- β-Si3N4(0001) slab terminated by 6.0 NH2 and 6.0 NH per square nanometer of surface, Hf atom (in Cl2H3HfN2; bonded to 2 N and 2 Cl, and to 4 N of the surface) of the adsorbed product of the step N-HfCl3* + N2H4 → N-HfCl2(NHNH2)* + HCl (earlier: HfCl4 binds at N-H and loses Cl as HCl), surface coverage 0.67 nm⁻²: HSE06 ΔSCF on r2SCAN+rVV10 geometries (remark: not checked against measurements; the product may have lower forms; less sure for a transition metal in a compound) Hf 4f7/2 chemical shift referenced to the hafnium atom bonded to 4 Cl in the free HfCl4 molecule -4.30 eV